DFT results

## Pt4Zn3Ge5 (P-43m)
linear response in r2SCAN results
dimensionless e-ph coupling constant: 0.85

## NaGa2Ge2 (I4/mmm)
linear response in PBEsol results
dimensionless e-ph coupling constant: 0.76

## Zn2Al (P63/mmc)
linear response in PBEsol results
dimensionless e-ph coupling constant: 0.40

## NaLi4 (R-3m)
linear response in PBEsol results
dimensionless e-ph coupling constant: 0.31